{"compound": "trifluorosulfonium tetrafluoroborate", "space_group": "Pnma", "method": "a fit to the RPA's screening (on r²SCAN's bands)", "range-separation parameter of the model dielectric function [Å⁻¹]": 1.44}
{"compound": "Sn3Pd7Mn2", "space_group": "P-3m1", "method": "r²SCAN", "density [g/cm³]": 10.30, "decomposition energy ΔE_d (compound minus competing phases) [meV per atom]": 17, "crystal binding energy relative to isolated atoms [eV per atom]": 4.24, "N(E_F) [per eV per atom]": 0.38}
{"compound": "GdIn", "space_group": "P4/mmm", "system": "(211) surface", "method": "r²SCAN", "remark": "perhaps lowered by a distortion", "surface formation energy [J/m^2]": 1.0}
{"compound": "InAsTe3", "space_group": "C2/m", "method": "HSE", "computed bandgap [eV]": 0.8}
{"compound": "AlHf4C2N", "space_group": "P63mc", "method": "HSE", "computed bandgap [eV]": 0.0}
{"compound": "InMg2PN4", "space_group": "Pmn21", "method": "G0W0 with spin-orbit coupling", "computed bandgap [eV]": 3.6}
{"compound": "RbPaO3", "space_group": "Pm-3m", "system": "(100) surface", "method": "r²SCAN", "ionization potential (IP) [eV]": 4.3}
{"compound": "magnesium silicide", "space_group": "Fm-3m", "method": "r²SCAN+rVV10", "density [g/cm³]": 2.01, "decomposition energy ΔE_d (compound minus competing phases) [meV per atom]": -78, "crystal binding energy relative to isolated atoms [eV per atom]": 3.02, "experiment": "density 2 g/cm³ (293 K, approximate value)"}